First-principles data

CdZnGe₂O₆ (space group R3)
functional: PBE
density: 6.266 g cm⁻³
mean nearest-neighbour (NN) spacing: 1.953 Å
length of lattice vector a: 5.125 Å
mean Ge-site bond distance (CN = 6): 1.938 Å

Sc2CrFeO6 (space group R3)
functional: PBE
density: 4.477 g cm⁻³
mean nearest-neighbour (NN) spacing: 1.985 Å
length of lattice vector a: 5.195 Å
unit-cell parameter c: 13.98 Å
mean Cr-site bond distance (CN = 6): 1.989 Å

Sc₂Br₃I₃ (space group P6̄)
functional: PBE
density: 3.076 g cm⁻³
mean nearest-neighbour (NN) spacing: 2.808 Å
length of lattice vector a: 10.96 Å
unit-cell parameter c: 3.682 Å
mean Sc-site bond distance (CN = 9): 3.252 Å

Si₂As₂O (space group Cmc2₁)
functional: PBE
density: 3.509 g cm⁻³
mean nearest-neighbour (NN) spacing: 1.955 Å
length of lattice vector a: 10.46 Å
unit-cell parameter b: 6.530 Å
unit-cell parameter c: 6.152 Å
mean As-site bond distance (CN = 3): 2.391 Å

La2ScAlO6 (space group I4/m)
functional: PBEsol
density: 6.246 g cm⁻³
mean nearest-neighbour (NN) spacing: 2.030 Å
length of lattice vector a: 5.494 Å
unit-cell parameter c: 7.852 Å
mean Sc-site bond distance (CN = 6): 2.061 Å

hafnium mononitride (space group P6₃/mmc)
functional: PBEsol
density: 13.44 g cm⁻³
mean nearest-neighbour (NN) spacing: 2.288 Å
length of lattice vector a: 3.120 Å
mean Hf-site bond distance (CN = 6): 2.288 Å
measured: HfN (NaCl type, Fm-3m): density 13.8 g/cm³ (X-ray density)

PbSiCSn (space group P3m1)
functional: PBE
density: 7.143 g cm⁻³
mean nearest-neighbour (NN) spacing: 2.407 Å
length of lattice vector a: 3.329 Å
unit-cell parameter c: 17.73 Å
d_avg (Pb site to first-shell neighbours): 3.180 Å

CaZnGeBi₂ (space group P6̄m2)
functional: r2SCAN+rVV10
density: 6.565 g cm⁻³
mean nearest-neighbour (NN) spacing: 2.803 Å
length of lattice vector a: 4.428 Å
unit-cell parameter c: 17.76 Å
mean Bi-site bond distance (CN = 3): 2.778 Å

alpha-quartz SiO2 (space group P3221)
functional: LDA
density: 2.699 g cm⁻³
mean nearest-neighbour (NN) spacing: 1.613 Å
length of lattice vector a: 4.878 Å
unit-cell parameter c: 5.381 Å
min. NN distance for Si: 1.613 Å
measured: density 2.65 g/cm³ (α-quartz (low quartz)), a = 4.914, c = 5.406 Å (α-quartz, 300 K)

bcc gold
functional: PBE
density: 17.87 g cm⁻³
mean nearest-neighbour (NN) spacing: 2.875 Å
length of lattice vector a: 3.320 Å
mean Au-site bond distance (CN = 8): 2.875 Å
measured: Au (fc cubic, Fm-3m): density 19.3 g/cm³ (293 K)

A15 Nb3Al (space group Pm-3n)
functional: PBEsol
density: 7.480 g cm⁻³
mean nearest-neighbour (NN) spacing: 2.645 Å
length of lattice vector a: 5.139 Å
mean Nb-site bond distance (CN = 14): 2.986 Å
measured: density 7.272 g/cm³ (X-ray), a = 5.187 Å (A15, pressed powder fired in helium)

CaSrHf₂O₆ (space group Amm2)
functional: LDA
density: 7.211 g cm⁻³
mean nearest-neighbour (NN) spacing: 2.088 Å
length of lattice vector a: 8.075 Å
unit-cell parameter b: 5.691 Å
unit-cell parameter c: 5.820 Å
mean Ca-site bond distance (CN = 12): 2.866 Å

AlGa₃P₄ (space group P4̄3m)
functional: LDA
density: 3.777 g cm⁻³
mean nearest-neighbour (NN) spacing: 2.342 Å
length of lattice vector a: 5.410 Å
mean Ga-site bond distance (CN = 4): 2.341 Å

MgCNi3 (space group Pm-3m), +1.6% uniaxial strain along [001]
functional: PBE
density: 6.277 g cm⁻³
mean nearest-neighbour (NN) spacing: 2.068 Å
d_min(Ni–first shell): 1.903 Å
distance from Ni to its farthest first-shell neighbor: 1.940 Å
mean transverse normal strain: -0.384 %

hcp cadmium metal
functional: PBEsol
density: 8.843 g cm⁻³
mean nearest-neighbour (NN) spacing: 2.941 Å
length of lattice vector a: 2.941 Å
unit-cell parameter c: 5.637 Å
mean Cd-site bond distance (CN = 12): 3.116 Å
measured: density 8.65 g/cm³ (distorted hexagonal), a = 2.96 Å (hexagonal close packing)

Li2CaI4 (space group P-42m)
functional: PBE
density: 3.199 g cm⁻³
mean nearest-neighbour (NN) spacing: 2.836 Å
length of lattice vector a: 6.528 Å
unit-cell parameter c: 6.841 Å
mean Ca-site bond distance (CN = 4): 3.017 Å